First-principles data

| Crystal | System | Theory | Remark | Result |
|---|---|---|---|---|
| C dangling bond (backed by three C, a C on a Si site of the top layer) with added O near the interface of SiO2 on the polar faces of 4H-SiC (model 4) | in the 4H-SiC, 1.1 Å away from interface 1 with SiO2, Si face (0001) | r2SCAN | one site in one model; the site was built around H, so may be tight; a lower structure may be missing; the defect moves or rebonds away from this site; not checked against measurements | energy required to remove the O atom to a free neutral atom at fixed defect charge 0 4.67 eV; binding energy relative to an isolated O atom with the Fermi level at midgap of 4H-SiC (positive = bound) 4.67 eV |
| an N vacancy with added O near the interface of Si3N4 on the polar faces of Al0.25Ga0.75N | 1.2 Å into the amorphous Si3N4 from interface 1, the metal face, (0001), of Al0.25Ga0.75N against Si3N4 | r2SCAN | one site in one model; not checked against measurements | energy required to remove the O atom to a free neutral atom at fixed defect charge +1 8.91 eV; E_b vs. free O atom (E_F = E_V of Al0.25Ga0.75N, positive when bound) 8.08 eV; E_b vs. free O atom (E_F = E_v + E_g/2 in Al0.25Ga0.75N, > 0 if bound) 8.91 eV; O binding energy E_b (free-atom reference, positive if bound, E_F at the Al0.25Ga0.75N CBM) 8.01 eV |
| a Si dangling bond (backed by two Si and one O) with added O near the interface of HfO2/SiO2 on Si(001) | 0.5 Å into the Si from interface 4, the lower (001) face of Si against SiO2 | HISS | one site in one model; the site was built around H, so may be tight; a lower structure may be missing; the passivant also bonds to other atoms; includes a wider rearrangement of the stack; not checked against measurements | energy required to remove the O atom to a free neutral atom at fixed defect charge -1 6.85 eV; BE relative to gas-phase atomic O (E_F − E_V = 0 in Si, positive = favorable binding) 5.05 eV; binding energy relative to an isolated O atom with the Fermi level at Si midgap (positive = bound) 6.10 eV; oxygen binding energy referenced to the free atom for a Fermi level at the silicon conduction band edge (positive when bound) 6.81 eV |
| ordinary Si-Si bond with an additional oxygen atom close to the interface between SiO2 and Si0.5Ge0.5(001) coherently strained to Si | 1.6 Å from interface 1 on the Si0.5Ge0.5 side | HSE06 | one site in one model; not checked against measurements | energy required to remove the O atom to a free neutral atom at fixed defect charge 0 7.05 eV; E_b vs. free O atom (E_F = E_V of Si0.5Ge0.5, positive when bound) 7.05 eV; E_b vs. free O atom (E_F = E_v + E_g/2 in Si0.5Ge0.5, > 0 if bound) 7.05 eV; O binding energy E_b (free-atom reference, positive if bound, E_F at the Si0.5Ge0.5 CBM) 7.05 eV |
| a regular Ge-Ge bond with added O near the interface of GeO2 on Ge(001) | 1.1 Å into the Ge from interface 1 | r2SCAN | one site in one model; not checked against measurements | energy required to remove the O atom to a free neutral atom at fixed defect charge 0 5.32 eV; BE relative to gas-phase atomic O (E_F − E_V = 0 in Ge, positive = favorable binding) 5.32 eV; binding energy relative to an isolated O atom with the Fermi level at Ge midgap (positive = bound) 5.32 eV; oxygen binding energy referenced to the free atom for a Fermi level at the germanium conduction band edge (positive when bound) 5.32 eV |